Calculated properties

We ran TASK on a HfO2/SiO2/Si(001) stack (interface 3, the second interface of SiO2 with HfO2) (remark: one small model of the interface; the same calculation in HSE06 missed its lab check) and found that its valence band discontinuity, Ev of amorphous SiO2 minus Ev of amorphous HfO2 is -0.66 eV and its ΔEC = EC(a-HfO2) − EC(a-SiO2) is -2.52 eV.
We ran hybrid DFT (HSE06) on SiO2 on Si(001) (interface-2) (remark: one small model of the interface; this method missed its lab check) and found that its valence band edge of Si relative to that of amorphous SiO2 is 3.86 eV and its conduction band offset (CBO) of amorphous SiO2 relative to Si, positive if the amorphous SiO2 CBM is higher is 2.48 eV.
When an Al2O3/SiO2/Si(001) stack (interface 2, the first interface of SiO2 with Al2O3) is calculated with TASK (remark: one small model of the interface; the same calculation in HSE06 missed its lab check), the valence band discontinuity, Ev of amorphous SiO2 minus Ev of amorphous Al2O3 is -0.54 eV and the ΔEC = EC(a-Al2O3) − EC(a-SiO2) is -1.84 eV.
We ran HISS on a stack of SiO2 on the polar faces of 4H-SiC (interface 2, the C face, (000-1), of 4H-SiC against SiO2) (remark: one small model of the interface; the same calculation in HSE06 missed its lab check) and found that its valence band offset (VBM of 4H-SiC less that of amorphous SiO2) is 2.66 eV and its conduction band offset (CBM of amorphous SiO2 less that of 4H-SiC) is 2.21 eV.